Simulation summary

Within r2SCAN with HSE06 band edges, iron incorporated on the calcium sublattice in CaB4S7 (Pmn21, No. 31) is found to have an emission width at 300 K (hole capture at charge -1) of 0.36 eV.
Within r2SCAN+rVV10, GdSeI (Pmmn) is found to have a nearest neighbours (Gd–Se) of 2.86 Å and a nearest neighbours (Gd–I) of 3.06 Å.